Simulation summary

With TASK, we obtain for Zn on Hf's site near the interface of amorphous HfO2 on amorphous InGaZn4O7 (1.0 Å into the amorphous HfO2 from interface 1, at a site bonded to 5 O) (remark: one site in one model; shallow levels aren't counted) a preferred charge state for a Fermi level at the valence band top of amorphous InGaZn4O7 of 2 e and a q(E_F = E_CBM), a-InGaZn4O7 of -2 e.